Simulation summary

Within HSE06, Si incorporated on the In sublattice (Si_In) in ZnInGaO₄ (R3m, #160) (ordered model, q = +1) (remark: its small supercell probably lowers the symmetry) is found to have a Si-O bond length (2 nearest O atoms) of 1.86 Å, a k_stretch(Si–O) for the 2 nearest O atoms of 1.4 eV/Å², a distance from Si to each of its 3rd to 5th closest O neighbors of 1.87 Å, a Si–O stretching force constant for the 3rd to 5th nearest O atoms of 0.8 eV/Å², a distance between Si and its 6th closest O neighbour of 1.89 Å and a spring constant along the line from silicon to the 6th closest oxygen atom of -0.4 eV/Å².